Au$_{8}$SnSb$_{2}$ (P$\bar{1}$) was studied in r2SCAN, where its electrons per atom (filled shells, Sb 5s) equals 1.9, its band centre from the Fermi level (filled shells, Sb 5s) equals -9.42 eV, its electrons per atom (filled shells, Sb 5p) equals 3.4 and its band centre from the Fermi level (filled shells, Sb 5p) equals -3.86 eV.